Simulation summary

Q: What does MACE-MPA-0 (machine-learned potential) give for an isolated sheet of tin disulfide (biaxial strain ε∥ = +2%)?
A: The strain energy is 8.977 meV atom⁻¹ and the mean normal membrane stress (tension positive) is 1.707 N/m.

Task: estimate the PBEsol0 result for rhombohedral Mg3HgSeTe3 [R3m] (with the lattice vectors of Cd3HgSeTe3).
Answer: calculated min. direct gap 2.073 eV

Task: estimate the DFT (LDA) result for CuBiF4 [Cmmm] (at 12 GPa) (remark: doubtful).
Answer: DOS within ~0.2 eV of EF 0.271 states/eV per atom

Task: estimate the DFT (PBEsol) result for rhombohedral PtCo3GeS2 [R-3m] (with the lattice vectors of PtCo3SnS2).
Answer: DOS within ~0.2 eV of EF 0.947 states/eV per atom, spin polarization near EF -34.77 % and highest spin magnetic moment among all atomic sites 0.906 μ_B